| crystal | symmetry | case | theory | remark | result |
|---|---|---|---|---|---|
| aqueous species Sn(OH)–OSnOH | - | before any attack on the bond shown by the dash | B3LYP-D4/C-PCM | - | Sn-O distance (bond to the leaving group) 2.017 Å |
| amorphous Ga-Zn oxide (Ga:Zn = 1:1) | - | O atom (neighbours Ga at 1.97 Å (which has 4 O), Zn at 1.97 Å (4 O), Ga at 1.98 Å (4 O), Zn at 2.13 Å (4 O); 2.61 Å from the defect) at an O vacancy holding two H (charge 0; as two H on metals; the missing O was bonded to 2 Ga and 1 Zn; nearest metals Ga at 1.8 Å, Zn at 2.0 Å, Zn at 3.0 Å, Zn at 3.1 Å and Ga at 3.2 Å) | r2SCAN meta-GGA | not checked against measurements; a learned potential made the glass; includes a lasting rearrangement of the glass; with the core hole its sign may differ | initial-state O 1s binding-energy shift (relative to its element's mean in the defect-free film) 0.68 eV; initial-state O 1s binding-energy shift (relative to the same atom without the defect) 1.02 eV |
| O-vacancy defect near the interface of an amorphous Al2O3 film on amorphous SiO2 | - | 6.1 Å into the amorphous SiO2 from interface 1, total charge 0, reaction: among the atoms of Si-Si + H2O, a step that breaks O-H and forms Si-H | r2SCAN+rVV10 | one path at one site in one model; may include a change elsewhere in the stack; the start is hardly a minimum; not checked against measurements | reaction energy (final less initial state) -3.45 eV |
| PZT 50/50 (Pb2ZrTiO6) | R3m | point defect Ca_Zr | r2SCAN meta-GGA | this charge state isn't settled | distance from the Ca atom to its nearest neighbour, O (charge +2) 2.19 Å; displacement of the Ca atom from the lattice site (charge +2) 0.09 Å; distance from the Ca atom to its nearest neighbour, O (charge -2) 2.19 Å; displacement of the Ca atom from the lattice site (charge -2) 0.08 Å |